DFT results

According to LAK ΔSCF on r2SCAN geometries, an O atom (neighbours In at 2.08 Å (which has 4 O), In at 2.20 Å (5 O), In at 2.22 Å (5 O), In at 2.23 Å (5 O); 2.3 Å from the defect) at an O vacancy (charge 0; the missing O was bonded to 3 In; nearest metals In at 1.7 Å, In at 1.9 Å, In at 2.3 Å, In at 3.1 Å and Ga at 3.3 Å) in non-crystalline In–Ga–Zn oxide with [In]:[Ga]:[Zn] = 2:1:1 (remark: not checked against measurements; a learned potential made the glass) has an O 1s XPS binding energy shift vs. the mean over O atoms in the defect-free film of -0.13 eV.